Calculated properties

r²SCAN run on MgSiO3 (Pbcn), at 600 K finished: median heat-carrier speed in the least thermally conductive direction = 2.5 km/s, median phonon lifetime (heat-carrying modes, minimum-κ direction) = 1.1 ps
r2SCAN+U run on Cu2CoSiO5 (C2/m), at 300 K finished: median group speed of heat-carrying modes in the direction of best heat conduction = 3.3 km/s, median τ of heat-carrying phonons along the κ_max direction = 13 ps
r2SCAN+rVV10 run on WMoSe3S (P-6m2), 600 K finished: median heat-carrier speed in the least thermally conductive direction = 1.4 km/s, median phonon lifetime (heat-carrying modes, minimum-κ direction) = 72 ps
r2SCAN+rVV10 run on Mn2PS6 (P-31m), at 600 K finished: median group speed of heat-carrying modes in the direction of best heat conduction = 3.2 km/s, median τ of heat-carrying phonons along the κ_max direction = 6.9 ps
r2SCAN+rVV10 run on TlHgO (C2/m), 300 K finished: median heat-carrier speed in the least thermally conductive direction = 0.72 km/s, median phonon lifetime (heat-carrying modes, minimum-κ direction) = 16 ps
r²SCAN run on Yb(SeO3)Cl (Pnma), 300 K finished: median group speed of heat-carrying modes in the direction of best heat conduction = 2.2 km/s, median τ of heat-carrying phonons along the κ_max direction = 4.2 ps
r2SCAN+rVV10 run on SiAsS (P-1), 300 K finished: median heat-carrier speed in the least thermally conductive direction = 1.1 km/s, median phonon lifetime (heat-carrying modes, minimum-κ direction) = 20 ps
r2SCAN+rVV10 run on Rb2SiAs2 (Ibam), 300 K finished: median group speed of heat-carrying modes in the direction of best heat conduction = 2.3 km/s, median τ of heat-carrying phonons along the κ_max direction = 7.4 ps
r2SCAN+rVV10 run on Cs4Ga2Se5 (P-1), 300 K finished: median group speed of heat-carrying modes in the direction of best heat conduction = 1.0 km/s, median τ of heat-carrying phonons along the κ_max direction = 6.7 ps
r2SCAN+rVV10 run on RbNaPb2As2 (P3m1), 300 K finished: median heat-carrier speed in the least thermally conductive direction = 0.80 km/s, median phonon lifetime (heat-carrying modes, minimum-κ direction) = 9.4 ps
r²SCAN run on Al5O3N3 (Pmm2), at 300 K finished: median heat-carrier speed in the least thermally conductive direction = 2.7 km/s, median phonon lifetime (heat-carrying modes, minimum-κ direction) = 30 ps
r2SCAN+U run on MgCo3MnO8 (C2), 600 K finished: median heat-carrier speed in the least thermally conductive direction = 2.4 km/s, median phonon lifetime (heat-carrying modes, minimum-κ direction) = 5.2 ps